Computed values

Q: What does transition-state theory on HSE06-D3(BJ)//r2SCAN+rVV10 give for tricarbonyl(trimethylenemethane)ruthenium adsorbed on a full inhibitor layer of benzotriazole (bound by benzotriazole + OH* → C6H4N3* + H2O; 2.1 per nm²) on a-SiO2 with a surface OH coverage of 4.1 per nm² (surface cell area 1.45 nm²) (remark: not checked against measurements; one patch of a glass that a learned potential made; the slab has a lower form; with estimated vibrations)?
A: The Arrhenius activation energy of molecular desorption at 250 °C is 0.73 eV, the lg(k_des/s⁻¹), molecular desorption, T = 150 °C is 8.8, the lg(k_des/s⁻¹), molecular desorption, T = 250 °C is 10.5 and the lg(k_des/s⁻¹), molecular desorption, T = 350 °C is 11.6.

Task: estimate the transition-state theory on ωB97M-V//r2SCAN+rVV10 result for p-toluidine adsorbed on a-HfO2 with a surface OH coverage of 6.7 per nm² (surface cell area 1.19 nm²) (remark: not checked against measurements; one patch of a glass that a learned potential made).
Answer: Arrhenius activation energy of molecular desorption at 250 °C 1.54 eV, lg(k_des/s⁻¹), molecular desorption, T = 150 °C 0.5, lg(k_des/s⁻¹), molecular desorption, T = 250 °C 4.0, lg(k_des/s⁻¹), molecular desorption, T = 350 °C 6.3 and lg(k_des/s⁻¹), molecular desorption, T = 450 °C 8.0

Q: What does transition-state theory on rev-vdW-DF2//r2SCAN+rVV10 give for bis(ethylcyclopentadienyl)ruthenium adsorbed on a full inhibitor layer of aniline (bound by aniline → C6H6N* + ½ H2; 1.9 per nm²) on bare Ru(0001) (1.57 nm² cell) (remark: not checked against measurements; with estimated vibrations)?
A: The Arrhenius activation energy of molecular desorption at 250 °C is 0.75 eV, the lg(k_des/s⁻¹), molecular desorption, T = 150 °C is 9.2, the lg(k_des/s⁻¹), molecular desorption, T = 250 °C is 11.0 and the lg(k_des/s⁻¹), molecular desorption, T = 350 °C is 12.1.

Q: What does transition-state theory on r2SCAN+rVV10 give for (cyclopentadienyl)tris(dimethylamido)hafnium adsorbed on a full inhibitor layer of butyl(dimethylamino)dimethylsilane (bound by SiMe2(nBu)(NMe2) → SiC8H20N* + ½ H2; 2.0 per nm²), less one molecule per cell, on bare W(110) (1.48 nm² cell) (remark: not checked against measurements; it binds more strongly between the inhibitors; rates may be too high at low temperature; with estimated vibrations)?
A: The Arrhenius activation energy of molecular desorption at 250 °C is 0.86 eV, the log10 A (s⁻¹), molecular desorption, 250 °C is 19.1, the lg(k_des/s⁻¹), molecular desorption, T = 150 °C is 8.8, the lg(k_des/s⁻¹), molecular desorption, T = 250 °C is 10.8 and the lg(k_des/s⁻¹), molecular desorption, T = 350 °C is 12.1.